Computed values

formula; symmetry; system; functional; remark; result
Y2Cu12MgO16; Fm-3; -; r²SCAN+U; -; average volume per atom 10.8 A^3/atom
cubic Bi₃Rh₃O₁₁; Pn3̄; gap: HSE06; Meep, on r²SCAN; -; "mask ΔBF between two pitches 5.6 nm; dense-line contrast of the mask 97.3 %"
monoclinic TaNbO₅; Cc; -; r²SCAN; -; ΔHf -2.99 eV per atom
orthorhombic Hg₂CdSe₂S; Cmc2₁; -; HSE06; -; theoretical direct gap Eg^dir 0.62 eV
Ag2In2TeSe3; C2; -; r²SCAN+rVV10; -; ΔHf -0.45 eV per atom
orthorhombic CsInSb₄(012) surface; Pnma; -; r²SCAN+rVV10; perhaps lowered by a distortion; surface energy 0.51 J/m^2
tetragonal Pd₅CuBe₃; I4mm; -; r²SCAN; -; incompressibility 182 GPa
PaRe2Ge; Fm-3m; -; GGA-PBEsol; -; incompressibility 219 GPa
orthorhombic Sr₂MgAs₂; Cmc2₁; -; HSEsol; -; average volume per atom 28.1 A^3/atom
trigonal LiZr₃Co₃SnBi₂; P3m1; -; r²SCAN+rVV10; -; "shear modulus 76 GPa; Young modulus 191 GPa"
monoclinic Ir₅Ta₉O₃₀; C2; -; r²SCANh; -; average volume per atom 11.4 A^3/atom
orthorhombic Na₃SnBi₂; Fmm2; -; r²SCAN+rVV10; -; average volume per atom 27.4 A^3/atom